Simulation summary

[GGA-PBE] Ni3Fe (Fm-3m): ρ = 8.590 g/cm³, mean nearest-neighbor separation = 2.442 Å, length of lattice vector a = 5.639 Å, smallest separation between any nickel atom and another atom = 2.442 Å
[GGA-PBEsol] CuPt-ordered AlGaAs2 (R3m): ρ = 4.486 g/cm³, mean nearest-neighbor separation = 2.455 Å, length of lattice vector a = 4.011 Å, unit-cell parameter c = 19.65 Å, average of the 4 shortest interatomic distances from the Al site = 2.456 Å
[GGA-PBEsol] HfZrN2 (P4/mmm), P4/mmm order with 22% unlike pairs: ρ = 10.69 g/cm³, mean nearest-neighbor separation = 2.247 Å, length of lattice vector a = 3.195 Å, unit-cell parameter c = 13.60 Å
[GGA-PBEsol] CrMoC2 (P4/mmm): ρ = 7.561 g/cm³, mean nearest-neighbor separation = 2.098 Å, length of lattice vector a = 3.000 Å, unit-cell parameter c = 4.197 Å, average of the 6 shortest interatomic distances from the Mo site = 2.114 Å